Task: estimate the DFT-PBEsol result for Na₂H₈AsPO₁₀ (Pm).
Answer: energy of mixing from NaH4AsO5 and NaH4PO5 in the P21/m structure 0.718 meV/atom